Computed values

Compound  System  Theory  Remark  Result
amorphous SiO2 with 4.1 OH per nm²  reaction O-[C10H23Si]* + HfCp(NMe2)3 → O-Hf(C5H5)(NMe2)2* + [C10H23Si]NMe2 (HfCp(NMe2)3 = (cyclopentadienyl)tris(dimethylamido)hafnium) at a full inhibitor layer of (dimethylamino)dimethyl(octyl)silane (bound by SiMe2(nOct)(NMe2) + H* → SiC10H23* + C2H7N; 2.8 per nm²), less one molecule per cell,, 1.45 nm² cell, gas at 10 Pa  transition-state theory on rev-vdW-DF2//r2SCAN+rVV10  not checked against measurements; one patch of a glass that a learned potential made; the reference layer relaxed to a lower form; the slab has a lower form; with estimated vibrations  log10 of the net rate per site in s⁻¹, ignoring competing reactions (150 °C) -33.4; log10 of the net rate per site in s⁻¹, ignoring competing reactions (250 °C) -28.1; log10 of the net rate per site in s⁻¹, ignoring competing reactions (350 °C) -24.6
Mo(110), with half a layer of O in threefold hollows (2×1)  reaction MoO2Cl2 → MoOCl2* + O*, 1.12 nm² cell, gas at 10 Pa  transition-state theory on r2SCAN+rVV10  this method missed its lab check on sticking probabilities; a bond of the adsorbed molecule is much longer than in the gas; a higher saddle may lie on the way; the product can fall back, so it assumes a further step that takes 1 s; with estimated vibrations  log10 of the net rate per site in s⁻¹, ignoring competing reactions (150 °C) 1.9; log10 of the net rate per site in s⁻¹, ignoring competing reactions (250 °C) 1.6; log10 of the net rate per site in s⁻¹, ignoring competing reactions (350 °C) 1.3; log10 of the net rate per site in s⁻¹, ignoring competing reactions (450 °C) 1.2
clean tungsten (110) surface  reaction [C6H5N]H* + Mo(NtBu)2(NMe2)2 → [C6H5N]Mo(NtBu)2(NMe2)* + HNMe2 (Mo(NtBu)2(NMe2)2 = bis(tert-butylimido)bis(dimethylamido)molybdenum) at a full inhibitor layer of aniline (bound by aniline → C6H6N* + ½ H2; 2.7 per nm²), 10 Pa gas pressure, 1.48 nm² cell  transition-state theory on optB88-vdW//r2SCAN+rVV10  not checked against measurements; from a constrained structure, not a true saddle; with estimated vibrations  log10 of the net rate per site in s⁻¹, ignoring competing reactions (150 °C) -6.8; log10 of the net rate per site in s⁻¹, ignoring competing reactions (250 °C) -6.8; log10 of the net rate per site in s⁻¹, ignoring competing reactions (350 °C) -6.7
clean a-Al2O3 surface  reaction Ru(dmbd)(CO)3 → RuC9H10O3* (in which its C bonds to the surface's O; Ru(dmbd)(CO)3 = tricarbonyl(2,3-dimethylbutadiene)ruthenium), 10 Pa gas pressure, 1.11 nm² cell  transition-state theory on HSE06-D3(BJ)//r2SCAN+rVV10  r2SCAN+rVV10 missed its lab check on sticking probabilities; one patch of a glass that a learned potential made; the product can fall back, so it assumes a further step that takes 1 s  log10 of the net rate per site in s⁻¹, ignoring competing reactions (150 °C) 1.4; log10 of the net rate per site in s⁻¹, ignoring competing reactions (250 °C) -2.0; log10 of the net rate per site in s⁻¹, ignoring competing reactions (350 °C) -4.2; log10 of the net rate per site in s⁻¹, ignoring competing reactions (450 °C) -5.8
TiN(100) (clean surface)  reaction Mo(CO)6 → Mo(CO)5* + CO* at a full inhibitor layer of iodoethane (bound by EtI → C2H5* + I*; 1.7 per nm²), 10 Pa gas pressure, 1.78 nm² cell  transition-state theory on rev-vdW-DF2//r2SCAN+rVV10  not checked against measurements; its electronic state is in doubt; the inhibitors move aside, over an unknown barrier; the product can fall back, so it assumes a further step that takes 1 s; with estimated vibrations  log10 of the net rate per site in s⁻¹, ignoring competing reactions (150 °C) -5.4; log10 of the net rate per site in s⁻¹, ignoring competing reactions (250 °C) -7.4; log10 of the net rate per site in s⁻¹, ignoring competing reactions (350 °C) -8.7
bare (001) face of TiSi2 in the C54 structure (Strukturbericht notation)  reaction Hf(NMe2)4 → C8H23HfN4* + H* (by C-H scission; Hf(NMe2)4 = tetrakis(dimethylamido)hafnium) at a full inhibitor layer of butanethiol (bound by BuSH → C4H9S* + H*; 5.1 per nm²), less one molecule per cell,, 10 Pa gas pressure, 1.57 nm² cell  transition-state theory on r2SCAN+rVV10  not checked against measurements; a product has no bond to the surface, and might desorb; an unconfirmed saddle; assumes that the H is carried off; the slab has a lower form; with estimated vibrations  log10 of the net rate per site in s⁻¹, ignoring competing reactions (150 °C) -23.9; log10 of the net rate per site in s⁻¹, ignoring competing reactions (250 °C) -20.7; log10 of the net rate per site in s⁻¹, ignoring competing reactions (350 °C) -18.5
amorphous HfO2 with 6.7 × 10¹⁴ F atoms/cm²  reaction [C6H7N]* + HfCl4 → [C6H7N]·HfCl4 at a full inhibitor layer of aniline (bound by aniline → aniline*; 3.3 per nm²), less one molecule per cell,, 10 Pa gas pressure, 1.19 nm² cell  transition-state theory on HSE06-D3(BJ)//r2SCAN+rVV10  not checked against measurements; one patch of a glass that a learned potential made; the slab has a lower form; with estimated vibrations  log10 of the net rate per site in s⁻¹, ignoring competing reactions (150 °C) -7.4; log10 of the net rate per site in s⁻¹, ignoring competing reactions (250 °C) -2.3; log10 of the net rate per site in s⁻¹, ignoring competing reactions (350 °C) 0.2
clean copper (111) surface  reaction Hf(NMe2)4 → C8H23HfN4* + H* (by C-H scission; Hf(NMe2)4 = tetrakis(dimethylamido)hafnium) at a full inhibitor layer of 1,3-diisopropylimidazol-2-ylidene (bound by IiPr → IiPr*; 1.3 per nm²), 10 Pa gas pressure, 1.48 nm² cell  transition-state theory on optB88-vdW//r2SCAN+rVV10  not checked against measurements; assumes that the H is carried off; with estimated vibrations  log10 of the net rate per site in s⁻¹, ignoring competing reactions (150 °C) -11.3; log10 of the net rate per site in s⁻¹, ignoring competing reactions (250 °C) -10.2; log10 of the net rate per site in s⁻¹, ignoring competing reactions (350 °C) -9.4
amorphous Si3N4 with 4.3 NH2 and 4.3 NH per nm², carrying the product of N-H* + Ru(dmpd)2 → N-Ru(dmpd)* + Hdmpd  reaction Ru(dmpd)* + H2 → RuH* + Hdmpd, 1.16 nm² cell, gas at 10 Pa  transition-state theory on r2SCAN+rVV10  not checked against measurements; a spin crossing wasn't calculated; its edge-sharing tetrahedra may be unusually reactive; one patch of a glass that a learned potential made; the precursor's own reaction is doubtful; the product can fall back, so it assumes a further step that takes 1 s; the saddle covers only part of the step; the slab has a lower form  log10 of the net rate per site in s⁻¹, ignoring competing reactions (150 °C) -14.3; log10 of the net rate per site in s⁻¹, ignoring competing reactions (250 °C) -13.5; log10 of the net rate per site in s⁻¹, ignoring competing reactions (350 °C) -10.8; log10 of the net rate per site in s⁻¹, ignoring competing reactions (450 °C) -8.0
a-TiO2 (4.1 OH/nm²) after the reaction O-H* + Mo(NtBu)2(NMe2)2 → O-Mo(NtBu)2(NMe2)* + HNMe2  reaction Mo(NtBu)2(NMe2)* + H2 → MoH(NtBu)(NHtBu)(NMe2)* (with further changes of bonds), 10 Pa gas pressure, 1.46 nm² cell  transition-state theory on HSE06-D3(BJ)//r2SCAN+rVV10  not checked against measurements; one patch of a glass that a learned potential made; other bonds change too; the precursor's own reaction is doubtful; the product can fall back, so it assumes a further step that takes 1 s; with estimated vibrations  log10 of the net rate per site in s⁻¹, ignoring competing reactions (150 °C) -1.7; log10 of the net rate per site in s⁻¹, ignoring competing reactions (250 °C) -1.4; log10 of the net rate per site in s⁻¹, ignoring competing reactions (350 °C) -2.9; log10 of the net rate per site in s⁻¹, ignoring competing reactions (450 °C) -4.1
clean ruthenium (0001) surface  reaction Hf(NMe2)4 → Hf(NMe2)3* + NMe2* (Hf(NMe2)4 = tetrakis(dimethylamido)hafnium) at a full inhibitor layer of octylphosphonic acid (bound by OctPO3H2 → PC8H18O3* + ½ H2; 5.7 per nm²), less one molecule per cell,, 10 Pa gas pressure, 1.57 nm² cell  transition-state theory on rev-vdW-DF2//r2SCAN+rVV10  not checked against measurements; a surface atom is drawn up, over an unknown barrier; from a constrained structure, not a true saddle; the final products' energy is unknown; the reference layer relaxed to a lower form; with estimated vibrations  log10 of the net rate per site in s⁻¹, ignoring competing reactions (150 °C) -105.1; log10 of the net rate per site in s⁻¹, ignoring competing reactions (250 °C) -86.3; log10 of the net rate per site in s⁻¹, ignoring competing reactions (350 °C) -73.5
amorphous MoO3 with 4.1 OH per nm² (a model of molybdenum's native oxide)  reaction O-H* + Ru(tmm)(CO)3 → O-Ru(CO)3(tmm·H)* (Ru(tmm)(CO)3 = tricarbonyl(trimethylenemethane)ruthenium) at a full inhibitor layer of butylphosphonic acid (bound by BuPO3H2 + OH* → PC4H10O3* + H2O; 3.4 per nm²), less one molecule per cell,, 1.46 nm² cell, gas at 10 Pa  transition-state theory on r2SCAN+rVV10  not checked against measurements; a structure isn't fully relaxed; from a constrained structure, not a true saddle; one patch of a glass that a learned potential made; the product can fall back, so it assumes a further step that takes 1 s; the reference layer relaxed to a lower form; with estimated vibrations  log10 of the net rate per site in s⁻¹, ignoring competing reactions (150 °C) -23.9; log10 of the net rate per site in s⁻¹, ignoring competing reactions (250 °C) -21.9; log10 of the net rate per site in s⁻¹, ignoring competing reactions (350 °C) -20.5
amorphous InGaZnO4 with 6.9 OH per nm²  reaction O-H* + RuCp2 → O-Ru(C5H5)* + CpH (RuCp2 = bis(cyclopentadienyl)ruthenium), 1.16 nm² cell, gas at 10 Pa  transition-state theory on optB88-vdW//r2SCAN+rVV10  r2SCAN+rVV10 missed its lab check on sticking probabilities; one patch of a glass that a learned potential made; the product can fall back, so it assumes a further step that takes 1 s; the slab has a lower form; with estimated vibrations  log10 of the net rate per site in s⁻¹, ignoring competing reactions (150 °C) -12.9; log10 of the net rate per site in s⁻¹, ignoring competing reactions (250 °C) -9.7; log10 of the net rate per site in s⁻¹, ignoring competing reactions (350 °C) -7.4; log10 of the net rate per site in s⁻¹, ignoring competing reactions (450 °C) -6.1
hydroxylated wurtzite ZnO(0001), with 5.6 bridging OH per nm²  reaction MoCl5 → MoCl4* + Cl* at a full inhibitor layer of (dimethylamino)trimethylsilane (bound by SiMe3(NMe2) + H* → SiC3H9* + C2H7N; 2.8 per nm²), 1.44 nm² cell, gas at 10 Pa  transition-state theory on HSE06-D3(BJ)//r2SCAN+rVV10  not checked against measurements; from a constrained structure, not a true saddle; in the adsorbed product the ligand only bridges to the surface; its electronic state is in doubt; the polar slab has an unscreened field; the product can fall back, so it assumes a further step that takes 1 s; the top may be a constrained point on the way into the layer; with estimated vibrations  log10 of the net rate per site in s⁻¹, ignoring competing reactions (250 °C) -9.3; log10 of the net rate per site in s⁻¹, ignoring competing reactions (400 °C) -10.5; log10 of the net rate per site in s⁻¹, ignoring competing reactions (550 °C) -11.2
Ru(0001) surface covered by disordered RuO2 with 3.8 OH/nm² (Ru native-oxide model)  reaction Ti(NMe2)4 → Ti(NMe2)3* + NMe2* (Ti(NMe2)4 = tetrakis(dimethylamido)titanium), 10 Pa gas pressure, 1.57 nm² cell  transition-state theory on optB88-vdW//r2SCAN+rVV10  r2SCAN+rVV10 missed its lab check on sticking probabilities; includes a change of the surface's moments; includes a rearrangement of the surface; its electronic state is in doubt; one patch of a glass that a learned potential made; other bonds change too; the product can fall back, so it assumes a further step that takes 1 s; with estimated vibrations  log10 of the net rate per site in s⁻¹, ignoring competing reactions (150 °C) -7.2; log10 of the net rate per site in s⁻¹, ignoring competing reactions (250 °C) -6.0; log10 of the net rate per site in s⁻¹, ignoring competing reactions (350 °C) -5.1; log10 of the net rate per site in s⁻¹, ignoring competing reactions (450 °C) -4.6
uncovered WC(0001) terminated by W  reaction MoO2Cl2 → MoO2Cl* + Cl* at a full inhibitor layer of (dimethylamino)trimethylsilane (bound by SiMe3(NMe2) → SiC4H12N* + CH3*; 1.1 per nm²), 10 Pa gas pressure, 0.88 nm² cell  transition-state theory on rev-vdW-DF2//r2SCAN+rVV10  not checked against measurements; an upper limit; with estimated vibrations  log10 of the net rate per site in s⁻¹, ignoring competing reactions (250 °C) 4.2; log10 of the net rate per site in s⁻¹, ignoring competing reactions (400 °C) 4.2; log10 of the net rate per site in s⁻¹, ignoring competing reactions (550 °C) 4.1
amorphous Ta2O5 with 4.7×10¹⁴ OH/cm²  reaction MoCl5 → MoCl4* + Cl* at a full inhibitor layer of acetylacetone (enol) (bound by Hacac + OH* → C5H7O2* + H2O; 3.1 per nm²), 10 Pa gas pressure, 1.27 nm² cell  transition-state theory on rev-vdW-DF2//r2SCAN+rVV10  not checked against measurements; a product has no bond to the surface, and might desorb; a surface atom is drawn up, over an unknown barrier; from a constrained structure, not a true saddle; one patch of a glass that a learned potential made; other bonds change too; the product can fall back, so it assumes a further step that takes 1 s; the slab has a lower form; with estimated vibrations  log10 of the net rate per site in s⁻¹, ignoring competing reactions (250 °C) 1.5; log10 of the net rate per site in s⁻¹, ignoring competing reactions (400 °C) 1.1; log10 of the net rate per site in s⁻¹, ignoring competing reactions (550 °C) -0.5
wurtzite CoO(0001) with 5.7 bridging OH per nm² (a model of cobalt's native oxide)  reaction O-H* + Hf(NO3)4 → O-Hf(NO3)3* + HNO3, 1.40 nm² cell, gas at 10 Pa  transition-state theory on optB88-vdW//r2SCAN+rVV10  r2SCAN+rVV10 missed its lab check on sticking probabilities; a lower path may exist; includes a rearrangement of the surface; the adsorbed molecule has a nearly broken bond; this method nearly closes the oxide's gap; with estimated vibrations  log10 of the net rate per site in s⁻¹, ignoring competing reactions (150 °C) -3.3; log10 of the net rate per site in s⁻¹, ignoring competing reactions (250 °C) -0.5; log10 of the net rate per site in s⁻¹, ignoring competing reactions (350 °C) 1.4; log10 of the net rate per site in s⁻¹, ignoring competing reactions (450 °C) 2.7